Simulation summary

As-doped wurtzite Al0.67Sc0.33N (4.17% anion substitution) (σ = 0, Al32Sc16N46As2 SQS (one configuration), lowest path found for P reversal of 48 f.u., no constraint on the path) was studied in LDA (remark: not checked against measurements), where its switching barrier equals 67.8 meV per formula unit.
Within LDA, polar orthorhombic (Pca21) HfO2 with Lu on 6.25% of the cation sites and compensating vacancies on 1.56% of the O sites ((001) film at -2% biaxial strain, one quasi-random Hf30Lu2O63 cell, uniform polarization reversal with the polar and spacer layers swapping roles) (remark: not checked against measurements) is found to have a switching barrier of 61.8 meV per formula unit, an energy of the reversed state relative to the start, with the dopants left in place of 20.5 meV per formula unit and a spontaneous polarization (half the charge switched along c) of 56.8 μC/cm².